Simulation summary

Calculations on O solute at an interstitial site of the Σ27 (1 -4 1)/(-11 -4 5) asymmetric boundary in fcc Cu, 35.4° (site ranked 48 of 91 from the most stable by a learned potential, 1.23 solute atoms per nm²) with DFT (r2SCAN) yield a shortest O-Cu contact of 1.98 Å, a QTAIM (Bader) atomic charge of the O solute of -1.10 e and a Voronoi atomic volume at the oxygen solute of 9.5 Å^3.